{"compound": "Au₂GaInO₄", "space_group": "C2/m, #12", "method": "MACE-MPA-0 (machine-learned potential)", "shear modulus (Hill average) [GPa]": 38.63, "Young's modulus (Hill average) [GPa]": 103.9, "Poisson's ratio (Hill average)": 0.345, "longitudinal speed of sound in a polycrystal [km/s]": 4.146, "transverse speed of sound in a polycrystal [km/s]": 2.017, "elastic Debye temperature [K]": 279.6}